Formula, System, Theory, Remark, Result
interstitial O near the interface of amorphous HfO2 on amorphous In3GaZn2O8, "0.4 Å into the amorphous In3GaZn2O8 from interface 1, bonded to 1 Hf + 1 O + 2 Zn at charge 0, bonded to 2 In + 2 Zn at charge -2", HSE06 hybrid DFT, one site in one model; a metastable level; not converged with the cell's size; this method missed its lab check; includes rebonding, vertical level above valence band of amorphous In3GaZn2O8 (charge -1 to -2) 2.72 eV; relaxation energy after the vertical transition (charge -1 to -2) 1.71 eV; vertical level above valence band of amorphous In3GaZn2O8 (charge -2 to -1) -0.11 eV; relaxation energy after the vertical transition (charge -2 to -1) 1.12 eV; mass-weighted displacement ΔQ between the charge states (-1/-2) 8.4 amu^½ Å
vacant O site near the boundary between non-crystalline Al2O3 and non-crystalline In3GaZn2O8, "0.1 Å into the amorphous In3GaZn2O8 from interface 1, at a site bonded to 1 Al + 1 Ga + 1 In", HSE06 hybrid DFT, one site in one model; one charge is only metastable; the glass itself may hold the carrier; this method missed its lab check; includes rebonding, vertical level above valence band of amorphous In3GaZn2O8 (charge 0 to +1) 0.54 eV; relaxation energy after the vertical transition (charge 0 to +1) 1.92 eV; mass-weighted displacement ΔQ between the charge states (+1/0) 8.6 amu^½ Å